r2SCAN+rVV10 predicts that the reaction Ge2H6(g) → GeH3* + GeH3* (dissociative adsorption) at the two atoms of one dimer (bare Si and bare Si) on otherwise H-covered Si(001)-2×1, with one C atom just under the site (2.36 nm² cell) has a zero-point correction to the activation barrier (from the adsorbed state) of 0.01 eV, a zero-point correction to the transition-state energy (relative to the separated reactants) of 0.02 eV, a zero-point correction to the adsorption energy before reaction of 0.01 eV and a zero-point correction to the reaction energy (from the separated reactants to the product) of 0.04 eV.
r2SCAN+rVV10 predicts that the reaction BH3(g) → BH2* + H* (dissociative adsorption) at the two atoms of one dimer (bare Ge and bare Ge) on clean Si(001)-(2×1) (2.36 nm² surface cell) has a zero-point correction to the activation barrier (from the adsorbed state) of -0.05 eV, a zero-point correction to the transition-state energy (relative to the separated reactants) of 0.04 eV, a zero-point correction to the adsorption energy before reaction of 0.09 eV and a zero-point correction to the reaction energy (from the separated reactants to the product) of 0.07 eV.
r2SCAN+rVV10 gives the etch step (*Ge)2(*GeH)GeF + HCl(g) → (*Ge)2GeClF + *GeH2 (HCl breaking the Ge-Ge dimer bond) on Ge(100)-(2×1):H with one H per dimer atom (1.28 nm² surface cell) a zero-point correction to the activation barrier (from the adsorbed state) of -0.09 eV, a zero-point correction to the transition-state energy (relative to the separated reactants) of -0.04 eV, a zero-point correction to the adsorption energy before reaction of 0.05 eV and a zero-point correction to the reaction energy (from the separated reactants to the product) of 0.05 eV.
r2SCAN+rVV10 predicts that the reaction Si3H8(g) → Si2H5* + SiH3* (dissociative adsorption) at the two atoms of the upper terrace's last dimer (bare Si and bare Si) on otherwise H-terminated Si(001)-(2×1) with rebonded SB steps (4.73 nm² surface cell) has a zero-point correction to the activation barrier (from the adsorbed state) of -0.01 eV, a zero-point correction to the transition-state energy (relative to the separated reactants) of -0.01 eV, a zero-point correction to the adsorption energy before reaction of 0.00 eV and a zero-point correction to the reaction energy (from the separated reactants to the product) of 0.05 eV.
r2SCAN+rVV10 gives the reaction O-Zr(C5H5)(NMe2)2* + O3 → O-Zr(NMe2)2(C5H5O3)* (oxidant's insertion; following O-H* + ZrCp(NMe2)3 → O-Zr(C5H5)(NMe2)2* + HNMe2; the grafted Zr is bonded to one O of the surface) on α-cristobalite SiO$_2$(101) with 4.9 single Si-OH groups per nm² (1.63 nm² surface cell) (remark: an electron probably moves on adsorption; the surface has already gained unpaired spins) a zero-point correction to the activation barrier (from the adsorbed state) of 0.00 eV and a zero-point correction to the adsorption energy before reaction of 0.03 eV.
r2SCAN+rVV10 gives the reaction H2O(g) + H* → OH* + H2(g) (exchange with a surface group; the molecule's H atom bonds to the surface group's H atom, and the rest of the molecule stays on the surface) at a surface Ga atom on otherwise clean GaN(11-20) (1.14 nm² supercell) a zero-point correction to the activation barrier (from the adsorbed state) of -0.12 eV, a zero-point correction to the transition-state energy (relative to the separated reactants) of -0.01 eV, a zero-point correction to the adsorption energy before reaction of 0.11 eV and a zero-point correction to the reaction energy (from the separated reactants to the separated products) of -0.11 eV.
r2SCAN+rVV10 predicts that the etch step (*N)2ZrF2 + H2O(g) → (*N)ZrF2(OH) + *NH (H2O breaking the Zr-N back bond; once the site has reacted with 1 HF; Zr in place of the reacting Si atom; the site also has a dative bond to *NH; the site also has a dative bond to *NH2) on β-Si3N4(0001) with 6.0 NH2 and 6.0 NH per nm² (1.50 nm² cell) has a zero-point correction to the activation barrier (from the adsorbed state) of -0.09 eV, a zero-point correction to the transition-state energy (relative to the separated reactants) of 0.00 eV, a zero-point correction to the adsorption energy before reaction of 0.09 eV and a zero-point correction to the reaction energy (from the separated reactants to the product) of 0.09 eV.
r2SCAN+rVV10 predicts that the reaction H* + H* → H2(g) (recombinative desorption) at two bonded surface atoms (Ga-H and N-H) on otherwise uncovered (10$\bar{1}$0) surface of Al$_{0.25}$Ga$_{0.75}$N (1.29 nm² surface cell) (remark: one random arrangement of the alloy) has a zero-point correction to the activation barrier of -0.15 eV and a zero-point correction to the reaction energy (to the separated products) of -0.24 eV.
r2SCAN+rVV10 predicts that the reaction Sc (adatom) + Ga (top layer) → Sc (top layer) + Ga (adatom) (an adatom's exchange into the top layer) on clean GaN(10-10) (1.32 nm² cell) has a zero-point correction to the activation barrier of -0.01 eV and a zero-point correction to the reaction energy of 0.01 eV.
r2SCAN+rVV10 predicts that the reaction O-H* + (O)2HfCl2* → (O)3HfCl* + HCl (later ligand exchange; following O-H* + HfCl4 → O-HfCl3* + HCl and then O-H* + O-HfCl3* → (O)2HfCl2* + HCl; the grafted Hf is bonded to three O of the surface; one surface proton has also moved) on hydroxylated (001) surface of monoclinic HfO$_2$, bearing 7.6 bridging OH groups per square nanometre (1.06 nm² surface cell) (remark: the saddle may be that of another motion) has a zero-point correction to the activation barrier of -0.11 eV.
r2SCAN+rVV10 gives the reaction MoCl4* → MoCl3* + Cl* (further dissociation; following MoCl5 → MoCl4* + Cl*; the grafted Mo is bonded to one Ru of the surface) on pristine Ru(0001) surface (1.01 nm² surface cell) a zero-point correction to the activation barrier of -0.02 eV.
r2SCAN+rVV10 gives the etch step *ReF3 + *F → ReF4(g) (the Re is an adatom, and takes F from the terrace) on Re(0001) at a terrace loading of 8.6 F/nm² (1.05 nm² surface cell) a zero-point correction to the activation barrier of -0.02 eV.
r2SCAN+rVV10 gives the reaction O-H* + ZrCl4 → O-ZrCl3* + HCl (first ligand exchange) on hydroxylated wurtzite ZnO(10-10), with 3.0 terminal OH, 3.0 bridging OH and 3.0 H2O per nm² (1.34 nm² surface cell) (remark: other bonds change too; the saddle may be that of another motion) a zero-point correction to the activation barrier (from the adsorbed state) of -0.05 eV and a zero-point correction to the transition-state energy (relative to the separated reactants) of -0.04 eV.
r2SCAN+rVV10 gives the reaction AsH3(g) → AsH2* + H* (dissociative adsorption) at the two atoms of one dimer (bare As and bare As) on clean InAs(001)-β2(2×4) (the dimer is a top one, 2.96 nm² cell) (remark: the saddle may be that of another motion) a zero-point correction to the activation barrier (from an intermediate) of -0.02 eV and a zero-point correction to the transition-state energy (relative to the separated reactants) of -0.07 eV.
r2SCAN+rVV10 gives the reaction Ge2H6(g) + H* → GeH3* + GeH4(g) (exchange with a surface group; the two bonds swap partners) at a surface Si atom on H/Si(001)-(2×1) with one subsurface P atom under the active site (2.36 nm² surface cell) (remark: its electronic state is in doubt) a zero-point correction to the activation barrier (from the adsorbed state) of -0.17 eV and a zero-point correction to the transition-state energy (relative to the separated reactants) of -0.14 eV.
r2SCAN+rVV10 gives the reaction B (second layer) + Ge (top layer) → B (top layer) + Ge (second layer) (direct exchange between the top two layers; the two bonded atoms swap places directly, with no adatom or vacancy to help) on clean Ge(001)-(2×1) (2.56 nm² surface cell) (remark: a bare dimer is flat rather than buckled in some state) a zero-point correction to the activation barrier of -0.04 eV and a zero-point correction to the reaction energy of 0.01 eV.